According to r2SCAN+SOC, Ca3Al2P4 (C2/c) has a valence spin splitting of 0.00 meV, a valence spin splitting coefficient α of 0.00 eV Å, a conduction spin splitting of 0.00 meV and a conduction spin splitting coefficient α of 0.00 eV Å.
According to hybrid DFT (HSE06), ordered Rb1.5K0.5AgAs (#6) has a computed band gap of 1.81 eV.